{"formula": "Cl-terminated Si(100)-(2×1) (one Cl per dimer atom)", "case": "one impact of a neutral 50 eV Ar atom, incident at 75° from the normal, on a line that passes 0.97 Å from Cl 1.9 Å above the top and 0.70 Å from Cl 1.9 Å above the top, slab at 0 K, depths below the host's highest atom, negative above it", "xc": "r2SCAN molecular dynamics", "remark": "one trajectory, not a mean", "E_k(projectile) at t = 118.4 fs [eV]": 44.45}
{"formula": "bare W(110)", "case": "one impact of a neutral 25 eV Cl atom, incident along the normal, on a line that passes 0.87 Å from W at the top and 0.84 Å from W 2.1 Å below the top, slab at 0 K, depths below the host's highest atom, negative above it", "xc": "r2SCAN molecular dynamics", "remark": "one trajectory, not a mean", "E_k(projectile) at t = 0.7 fs [eV]": 26.74, "E_k(projectile) at t = 5.9 fs [eV]": 27.75, "E_k(projectile) at t = 11 fs [eV]": 28.44, "E_k(projectile) at t = 16.2 fs [eV]": 23.66, "E_k(projectile) at t = 20.7 fs [eV]": 10.18, "E_k(projectile) at t = 24.4 fs [eV]": 12.17}
{"formula": "monoclinic-phase HfO₂(-111) without adsorbates", "case": "one impact of a neutral 25 eV Cl atom, incident along the normal, aimed at a point 0.1 Å from the highest Hf atom, on a line that passes 1.69 Å from O at the top and 0.10 Å from Hf 0.9 Å below the top, slab at 0 K, depths below the host's highest atom, negative above it", "xc": "r2SCAN molecular dynamics", "remark": "one trajectory, not a mean", "E_k(projectile) at t = 33.9 fs [eV]": 8.69, "E_k(projectile) at t = 42.1 fs [eV]": 11.65, "E_k(projectile) at t = 50.1 fs [eV]": 11.03, "E_k(projectile) at t = 58.3 fs [eV]": 10.70}
{"formula": "graphite(0001) surface", "case": "one impact of a neutral 48 eV Ar atom, incident along the normal, aimed at a point 0.1 Å from the highest C atom, on a line that passes 0.10 Å from C at the top and 1.36 Å from C at the top, slab at 0 K, depths below the host's highest atom, negative above it", "xc": "r2SCAN molecular dynamics", "remark": "one trajectory, not a mean", "E_k(projectile) at t = 0.9 fs [eV]": 48.03, "E_k(projectile) at t = 5.1 fs [eV]": 47.79, "E_k(projectile) at t = 9.4 fs [eV]": 45.64, "E_k(projectile) at t = 14 fs [eV]": 36.06, "E_k(projectile) at t = 18.3 fs [eV]": 18.37, "E_k(projectile) at t = 20.5 fs [eV]": 9.83}
{"formula": "bare (111) face of Pt", "case": "one impact of a neutral 6.8 eV Xe atom, projectile launched 45° from the normal, aimed to miss one top-layer platinum atom by 1.71 Å and another by 0.47 Å, 0 K substrate, depths taken from the highest host atom, negative above it", "xc": "r2SCAN molecular dynamics", "remark": "one trajectory, not a mean", "E_k(projectile) at t = 112.7 fs [eV]": 4.30, "E_k(projectile) at t = 134.2 fs [eV]": 3.85, "E_k(projectile) at t = 188.1 fs [eV]": 4.31, "E_k(projectile) at t = 238.8 fs [eV]": 4.55, "E_k(projectile) at t = 289 fs [eV]": 4.53, "E_k(projectile) at t = 339.5 fs [eV]": 4.48}
{"formula": "bare (111) face of Cu", "case": "one impact of a neutral 50 eV Ar atom, normal incidence, impact parameters 0.71 and 1.90 Å to two top-layer Cu atoms, slab at 0 K, depth measured from the topmost host atom, positive inward", "xc": "r2SCAN molecular dynamics", "remark": "one trajectory, not a mean", "E_k(projectile) at t = 0.6 fs [eV]": 50.02, "E_k(projectile) at t = 4.6 fs [eV]": 50.00, "E_k(projectile) at t = 8.7 fs [eV]": 49.81, "E_k(projectile) at t = 12.8 fs [eV]": 48.90, "E_k(projectile) at t = 17.7 fs [eV]": 40.18, "E_k(projectile) at t = 20.7 fs [eV]": 21.50}